Calculated properties

## a single Cr adatom on bare InAs(110)
r²SCAN+rVV10 results
nearest-neighbor As distance at the saddle point of the minimum-barrier hop: 2.57 Å
zTS − z_top(clean) for the lowest-barrier hop: -0.15 Å
Bader charge at the saddle point for the most favorable hop: 0.70 e
magnitude of the adatom's Hirshfeld spin moment at the transition state of the lowest-barrier hop: 4.16 μ_B